Calculated properties

Calculations on InCrS3 (space group P21/m) with r2SCAN+rVV10 shifted to the HSE06 gap yield a principal refractive index at 589 nm (axis inclined 30° to c) of 3.10, a refractive index at 589 nm in a direction 30° from the a axis of 3.35 and a refractive index at 589 nm for light polarized along b of 3.43. Calculations on Nb6MnGa (space group Pm-3) with DFT (r2SCAN) yield a K0 of 162 GPa.